harmonic transition-state theory on RPBE//rev-vdW-DF2 gives the reaction CCCC* → 2 C2* on Si-terminated C54-TiSi2(111) (remark: the surface itself rearranges) a log10(k1/s⁻¹), forward step, T = 200 °C of 1.4, a log10(k1/s⁻¹), forward step, T = 300 °C of 3.5, a log10(k1/s⁻¹), forward step, T = 400 °C of 5.0 and a log10 of the reverse reaction rate per site in s⁻¹ at unit coverages and 300 °C of 4.8. harmonic transition-state theory on RPBE//rev-vdW-DF2 gives the reaction Ru(PF3)* → Ru* + PF3* on Ru(0001) precovered with 5.9 CO per nm² (1.02 nm² cell) a log10(k1/s⁻¹), forward step, T = 200 °C of 5.0, a log10(k1/s⁻¹), forward step, T = 300 °C of 6.3, a log10(k1/s⁻¹), forward step, T = 400 °C of 7.1 and a log10 of the reverse reaction rate per site in s⁻¹ at unit coverages and 300 °C of 5.9. harmonic transition-state theory on optB88-vdW//rev-vdW-DF2 gives scission of surface-bound CCHCHCC into surface-bound CHCHCC and a carbon adatom on Mo(111) (remark: the same calculation in rev-vdW-DF2 missed its lab check on barriers; a much lower path may exist) a log10(k1/s⁻¹), forward step, T = 200 °C of -0.1, a log10(k1/s⁻¹), forward step, T = 300 °C of 2.3, a log10(k1/s⁻¹), forward step, T = 400 °C of 3.9 and a log10 of the reverse reaction rate per site in s⁻¹ at unit coverages and 300 °C of 2.8. harmonic transition-state theory on rev-vdW-DF2 gives the reaction acac* + H2O* → Hacac* + OH* on Rh(111) (Hacac: acetylacetone (enol), acac: acetylacetonate) (remark: this method missed its lab check on barriers; the saddle is mainly another motion than the bond's breaking) a log10 of the forward rate constant in site⁻¹ s⁻¹ at 200 °C and unit coverages of 8.1, a log10 of the forward rate constant in site⁻¹ s⁻¹ at 300 °C and unit coverages of 8.5, a log10 of the forward rate constant in site⁻¹ s⁻¹ at 400 °C and unit coverages of 8.8 and a log10 of the reverse reaction rate per site in s⁻¹ at unit coverages and 300 °C of 10.9.